Zr$_4$Sn$_2$CN (space group P-3m1), neutral Zr vacancy (V$_{\mathrm{Zr}}$) (next to 3 N), supercell size: 32 atoms by GGA-PBEsol => density of states within about 0.4 eV of the Fermi energy 0.403 states/eV per atom
cesium palladium copper chloride (Cs$_2$PdCuCl$_6$) (space group I4/mmm), Br dopant on a Cl site (Br$_{\mathrm{Cl}}$) (next to 1 Cu), 1-in-24 replacement by DFT-LDA => density of states within about 0.4 eV of the Fermi energy 0.362 states/eV per atom